Computed values

PBE0-D3(BJ) predicts that gaseous LaF2 has a La-F distance (centre to ligand) of 2.058 Å, an intrinsic atomic orbital charge on the central La of 0.93 e and a Bader charge on the central La of 1.50 e. ωB97M-V//ωB97X-D3(BJ) predicts that e + CH3 → H + CH2+ + 2e (dissociative ionization, gas phase) (remark: not checked against measurements) has a thermochemical threshold energy at 0 K of 14.99 eV. transition-state theory on ωB97M-V//r²SCAN+rVV10 gives the reaction O-Ru(C5H5)* + H2 → O-RuH* + CpH (co-reactant's ligand exchange; following O-H* + RuCp2 → O-Ru(C5H5)* + CpH; the grafted Ru is bonded to one O and one OH of the surface) on hydroxylated α-cristobalite SiO2(101) with 4.9 single silanols per nm² (surface cell area 1.63 nm²) (remark: r2SCAN+rVV10 missed its lab check on barriers; a spin crossing wasn't calculated; the products lie above the transition state) a log10 of the rate constant of crossing the barrier in s⁻¹ (from the adsorbed state, 300 °C) of -1.3 and a log10 of the rate constant of crossing the barrier in s⁻¹ (from the adsorbed state, 400 °C) of 0.7. HSE06 gives V_O + H near the interface of a-SiO2 on a-InGaZnO4 (a-InGaZnO4 side of interface 1, d = 3.3 Å) (remark: one site in one model; shallow levels aren't counted; the passivant doesn't stay bonded at the defect; includes a wider rearrangement of the stack; its depth differs with its charge) a stable charge across the gap of amorphous InGaZnO4 of 3 e. r²SCAN predicts that LaMgSi2 (space group I41/amd) (r2SCAN structure) has a mean Fermi velocity of 6.52 ×10⁵ m/s. binary-encounter-Bethe (BEB) theory on Hartree-Fock orbitals with an ωB97M-V threshold predicts that gaseous SiH2Et2 (name: diethylsilane) (remark: not checked against measurements) has an electron-impact ionization rate coefficient (Maxwellian electrons, kT = 2 eV) of 2.4e-16 m³/s, an electron-impact ionization rate coefficient (Maxwellian electrons, kT = 3 eV) of 2.3e-15 m³/s, an electron-impact ionization rate coefficient (Maxwellian electrons, kT = 5 eV) of 1.7e-14 m³/s and an electron-impact ionization rate coefficient (Maxwellian electrons, kT = 10 eV) of 9.9e-14 m³/s. LAK on r²SCAN geometries predicts that an O atom (bonded to 1 In and 2 Ga; 3.40 Å from the defect) at interstitial H (charge -1; as a hydroxyl; nearest metals Zn at 2.5 Å, Zn at 2.6 Å, In at 2.6 Å, In at 2.8 Å and Ga at 2.8 Å) in non-crystalline In–Ga–Zn oxide with [In]:[Ga]:[Zn] = 2:1:1 (remark: such values missed their lab check; a learned potential made the glass; metals trap two of the electrons, and in HSE06 such forms are almost never as stable as charge +1; includes a lasting rearrangement of the glass) has a quadrupole coupling C_Q of ¹⁷O of 5.41 MHz. r²SCAN gives the metal/barrier/metal stack of fcc Cu(111), 4 atomic planes of NaCl-structure HfN(001), and fcc Cu(111) (bottom layer first, surface-cell ratio 15:8:15, strain ≤ 1.8%, close-packed directions parallel, both leads aligned) (remark: an idealized interface) an interlayer spacing (between the lower Cu and the HfN) of 2.64 Å, a shortest Cu-N distance (between the lower Cu and the HfN) of 2.35 Å and a shortest Cu-Hf distance (between the lower Cu and the HfN) of 2.69 Å. B2GP-PLYP-D3(BJ)//ωB97X-D3(BJ) predicts that gaseous Si(O)MeF (name: fluoro(methyl)oxosilicon) (remark: not checked against measurements) has a vertical ionization energy of 11.07 eV, an adiabatic ionization energy of 10.51 eV, an adiabatic electron affinity of 0.73 eV and an anion vertical detachment energy of 1.77 eV. HSE06 predicts that O-vacancy defect near the interface of an amorphous Al2O3 film on amorphous SiO2 (layer: amorphous SiO2, distance from interface 1: 5.9 Å, bonded atoms: 2 Si) (remark: one site in one model; not converged with the cell's size; this method missed its lab check) has a transition level above valence band of amorphous SiO2 (+1/0) of 2.96 eV and a transition level below conduction band of amorphous SiO2 (+1/0) of 4.51 eV. scalar-relativistic PBE0 gives an isolated neutral Fe–Fe atom pair (head-on impact, CM-frame energies, lowest electronic state obtained) (remark: not checked against measurements) a distance of closest approach (at 1 eV) of 1.743 Å, a distance of closest approach (at 3 eV) of 1.582 Å, a distance of closest approach (at 10 eV) of 1.320 Å, a distance of closest approach (at 30 eV) of 1.113 Å, a distance of closest approach (at 100 eV) of 0.899 Å and a distance of closest approach (at 300 eV) of 0.701 Å. rev-vdW-DF2 on r²SCAN+rVV10 geometries predicts that one Xe atom in amorphous silicon oxycarbide with 9% C and no H (modelled as Si42C10O64) (at one cell's lowest site, centred 3.55 Å from the nearest atom of the undisturbed glass, closest contact Xe to O 3.56 Å) (remark: not checked against measurements; the glass is a bond-switching model) has a solution energy (from the free gas, negative if bound) of -0.43 eV.